Computed values

compound	system	functional	remark	log10 of the uptake selectivity for Mo(110) over ZrO2 (ratio of rates) at 250 °C
clean Mo(110) vs. hydroxylated m-ZrO2(-111) with 4.5 bridging OH/nm²	initial uptake of MoO2Cl2 after the inhibitor butylphosphonic acid (100 Pa; a layer with a one-molecule gap in each cell wherever it stays), precursor gas at 10 Pa	transition-state theory on r2SCAN+rVV10 (no better than guessing on published processes)	this method missed its lab check on sticking probabilities; first steps on ideal surfaces, not a film's selectivity; this approach missed its lab check on selectivity; uptake on ZrO2 is rough	0.3